Calculated properties

r2SCAN+rVV10 run on MgSr₂P₂ (space group Cmc2₁), (150)-oriented surface finished: surface energy = 0.94 J/m2
r²SCAN run on AuTi₂Mg (space group P4₂/mmc) (remark: the magnetic order is undecided) finished: magnetic moment = 0.00 μB/atom
r²SCAN run on MoSnPbO₆ (space group P3) finished: shear modulus = 33 GPa, Young's modulus = 84 GPa
r2SCAN+U+rVV10 run on MoV₂O₇ (space group Cm) finished: volume = 11.9 Å³/atom
r²SCAN run on SnInNb (space group P4/mbm) finished: volume = 23.9 Å³/atom
PBEsol+DMFT at 600 K run on Sm₂NiGeRu₂O₁₂ (space group P312), double counting: following, kelvin: 600 (remark: 4f levels left out) finished: magnetic ions' share of the states at the poorer edge of the gap by DMFT, taken as 0 if there is no gap or a wide band sets it = 29 %
r²SCAN run on Rb8Sr6Lu6SnTe7O42 (space group R-3) finished: density = 6.78 g/cm³, energy above competing phases = -3 meV/atom, cohesive energy = 4.95 eV/atom
r²SCAN run on PdSi₆ (space group R3̄m) finished: magnetic moment = 0.00 μB/atom
r2SCAN+U+rVV10 run on VCrF₈ (space group P2₁/c) finished: volume = 13.0 Å³/atom
PBEsol+DMFT at 600 K with a fixed double counting run on Fe₄ZrHf (space group F4̄3m), double counting: fixed, bands: pbesol, kelvin: 600 finished: magnetic ions' share of the states at the poorer edge of the gap by DMFT, taken as 0 if there is no gap or a wide band sets it = 0.00 %
r²SCAN run on Ti15MnC13 (space group R3m) finished: volume = 11.1 Å³/atom
PBEsol+DMFT at 600 K with a fixed double counting run on Al₃Mn (space group P4₂/mnm), double counting: fixed, bands: pbesol, kelvin: 600 finished: magnetic ions' share of the states at the poorer edge of the gap by DMFT, taken as 0 if there is no gap or a wide band sets it = 0.00 %, mean lasting moment of the Mn atoms by DMFT = 0.87 μB
HSE06 run on SrCaC₂O₆ (space group R3̄) finished: calculated least direct gap = 7.11 eV
r2SCAN+rVV10 run on CuRuO4 (space group Cmcm) finished: density = 5.73 g/cm³, cohesive energy = 4.52 eV/atom, states at Fermi level = 0.384 per eV per atom
r²SCAN run on Mn₅Ge₃ (space group P6₃/mcm) finished: volume = 14.0 Å³/atom
r²SCAN run on Zr₄ThBa₂N₈ (space group I4/mmm) finished: magnetic moment = 0.00 μB/atom
PBEsol+DMFT at 600 K with a fixed double counting, paramagnetic run on Mn₂C (space group Pnnm) finished: paramagnet's gap by DMFT = 0.0 eV, largest instantaneous local moment along one axis by DMFT = 2.68 μB, lasting local moment by DMFT = 1.99 μB
r2SCANh run on MnLiSb (space group P4/nmm) finished: calculated least direct gap = 1.67 eV, density = 4.69 g/cm³, energy above competing phases = 5 meV/atom
r²SCAN run on ZrCuO₃ (space group P1̄) finished: volume = 11.2 Å³/atom
r²SCAN run on Ag6SnF12 (space group R-3) finished: energy to give off F2 = 3.37 eV per molecule, mass that the first step gives off as F2 = 1.8 %
r²SCAN run on WHfO₄ (space group P2₁/c) finished: volume = 11.3 Å³/atom
r²SCAN run on Sc₃ZnCu₂Sr₃F₁₈ (space group P1̄), no spin finished: volume = 13.2 Å³/atom
r²SCAN run on Cs₂IF (space group P4/nmm) finished: magnetic moment = 0.00 μB/atom
r²SCAN run on RuO₃ (space group Ama2) finished: volume = 14.9 Å³/atom
r²SCAN run on TiAsPSe6 (space group R3) finished: shear modulus = 8 GPa, Young's modulus = 20 GPa
r²SCAN run on Y2FeC (space group C2/m) finished: shear modulus = 35 GPa, Young's modulus = 89 GPa
r²SCAN run on Ag₂OF (space group Pmma) finished: largest atomic moment = 0.26 μB, magnetisation = 0.00 T, size of the spin polarisation at Fermi level = 0.00 %, lead of parallel spins over the best other order = -12 meV per magnetic atom
r²SCAN run on VAl₃O₇ (space group R3), (011̄2)-oriented surface (remark: may be polar) finished: surface energy = 1.28 J/m2
diffusion Monte Carlo on cohesion (with LDA's fixed nodes) run on ZrScY₂O₅N (space group P31m) finished: cohesive energy by diffusion Monte Carlo = 7.24 eV per atom
r²SCAN run on Ga₂NbTiHf₂ (space group Pmc2₁) finished: magnetic moment = 0.00 μB/atom
r²SCAN run on Ni₄CaSi₄ (space group I4/m) finished: shear modulus = 59 GPa, Young's modulus = 156 GPa
r2SCAN+rVV10 run on VNiTe₂ (space group Pmna) finished: bulk modulus = 38 GPa